formula, symmetry, system, method, result
trigonal CrMoAs₄, "P-3m1, no. 164", periodic 2/2 multilayer, DFT (PBEsol), spectral reflectance at 589 nm 47.91 %; 589 nm refractive index 4.589; imaginary refractive index (589 nm) 2.001; 193 nm refractive index 1.319; imaginary refractive index (193 nm) 2.566
monoclinic In₂Ga₂AsPSb₂, "P2, no. 3", periodic 2/2 multilayer, DFT (PBEsol), spectral reflectance at 589 nm 38.86 %; imaginary refractive index (589 nm) 1.169; 193 nm refractive index 0.815